Simulation summary

1. pristine Mo(110) slab, band of the antisymmetric Si-C stretch of CH3 bonded to Mo and Si (one mode per cell) at the reacting site before the step Cl* + SiMe3* → SiMe3Cl (earlier: SiMe3Cl dissociates at its bond to Cl), lateral cell size 1.1 nm²: r2SCAN+rVV10 mean length of the stretching bonds 1.917 Å, Cartesian force constant between the bond's two atoms (along the bond) 10.0 eV/Å²
2. alpha-cristobalite SiO2 (101) surface carrying 4.9 × 10¹⁴ single silanols/cm², band of the symmetric C-H stretch of CH2 bonded to two C (mixed with the C-H stretch of CH2 bonded to two C; one mode per cell) at the reacting site after the step O-H* + Ir(MeCp)(chd) → O-Ir(chd)* + MeCpH (chd = 1,3-cyclohexadiene), lateral cell size 1.6 nm²: GGA-PBEsol (remark: the product may have lower forms) mean length of the stretching bonds 1.107 Å
3. pristine Ru(0001) slab, band of the C-C stretch of CH bonded to two C and two Ru (mixed with the Ru-C stretch of C bonded to two C and four Ru; bend of CH bonded to two C and two Ru; the lower in wavenumber of 2 such; one mode per cell) at the reacting site after the step RuCp2 → C10H9Ru* + H* (RuCp2 dissociates at a C-H bond of a ring), lateral cell size 1.0 nm²: r2SCAN+rVV10 (remark: the product may have lower forms) mean length of the stretching bonds 1.499 Å, Cartesian force constant between the bond's two atoms (along the bond) 15.5 eV/Å², share of the named motion in the band 34 %
4. β-Si3N4(10-10) with 4.5 NH2 and 4.5 NH per nm², band of the antisymmetric N-H stretch of hydrogen-bonded NH2 bonded to Si (one mode per cell) at the reacting site after the step N-H* + HfCl4 → N-HfCl3* + HCl, 1.3 nm² cell: rev-vdW-DF2 (remark: the product may have lower forms) mean length of the stretching bonds 1.025 Å
5. amorphous InGaZnO4 surface with 6.9 OH groups per nm², band of the antisymmetric N-C stretch of CH3 bonded to N (mixed with the rock of CH3 bonded to N; one mode per cell) at the reacting site before the step O-H* + O-SiMe2(NMe2)* → (O)2SiMe2* + HNMe2 (earlier: SiMe2(NMe2)2 binds at O-H and loses NMe2 as HNMe2), lateral cell size 1.2 nm²: rev-vdW-DF2 (remark: one small patch, and a learned potential made the glass) mean length of the stretching bonds 1.472 Å
6. fluorinated monoclinic HfO2(-111), with 18.3 F per nm², band of the Hf-F stretch of F bonded to two Hf (mixed with the skeletal bend at Hf bonded to four F and three O; skeletal bend at Hf bonded to three F and four O; the lower in wavenumber of 2 such; 3 modes per cell), lateral cell size 1.3 nm²: GGA-PBEsol mean length of the stretching bonds 2.294 Å
7. hydroxylated α-Al2O3(0001) surface with 15.3 bridging OH groups per nm², band of the Si-O stretch of O bonded to two Al and Si (one mode per cell) at the reacting site after the step O-H* + SiPh(OMe)3 → O-SiPh(OMe)2* + MeOH, lateral cell size 1.4 nm²: GGA-PBEsol (remark: the product may have lower forms) mean length of the stretching bonds 1.621 Å
8. (2×1)-reconstructed Ge(100) surface with each dimer capped by one SH and one H and all SH on the same side of the row, band of the S-H stretch of weakly hydrogen-bonded SH bonded to Ge (the higher in wavenumber of 2 such; one mode per cell) at the reacting site after the step S-H* + Hf(NMe2)4 → S-Hf(NMe2)3* + HNMe2, lateral cell size 1.3 nm²: r2SCAN+rVV10 (remark: the product may have lower forms) mean length of the stretching bonds 1.348 Å, Cartesian force constant between the bond's two atoms (along the bond) 24.3 eV/Å², hydrogen-bond length from H to S 2.78 Å
9. bare Ir(111), band of the symmetric C-H stretch of CH3 bonded to Ir (one mode per cell) at the reacting site after the step SiMe3* → SiMe2* + Me* (earlier: SiMe3(NMe2) dissociates at its bond to NMe2), 1.0 nm² cell: rev-vdW-DF2 (remark: the product may have lower forms) mean length of the stretching bonds 1.101 Å